Simulation summary

Task: estimate the DFT-HSE06 result for the titanium–vacancy complex (Ti_Hf–V_O) in monoclinic HfO2 (space group P21/c) (charge +1, spin 1/2, on the O site with 3 Hf at a mean 2.08 Å, about C1 symmetry, nucleus: Hf with 6 O at 2.00 to 2.21 Å, 3.56 Å from the atom with the most spin) (remark: hardly checked against measurements for such a metal; the isotropic part lacks core polarization).
Answer: isotropic ¹⁷⁷Hf hyperfine coupling a -5.07 MHz and axial ¹⁷⁷Hf hyperfine coupling b (A∥ = a + 2b) 0.87 MHz